First-principles data

compound; space group; case; method; result
NbMo3S2Se6; P-6m2, No. 187; tellurium substitutional on selenium (site 3 of 3), 1 in 18; r2SCAN+D3(BJ); DOS within ~0.4 eV of EF 0.191 states/eV per atom
dicalcium nitride hydride(110); Fd-3m, No. 227; 8.8 Å film; DFT-HSE06; VBM depth below vacuum 2.8 eV
Ca2In3; Fdd2; (100) surface, 8.1 Å film; DFT-r2SCAN; DOS within ~0.2 eV of EF 0.539 states/eV per atom
Ba12Al2Zn; I4/m; -; HSE12s; "DOS within ~0.4 eV of EF 0.992 states/eV per atom; mixing enthalpy with respect to I4/m Ba4Al and I4/m Ba4Zn -4.004 meV/atom"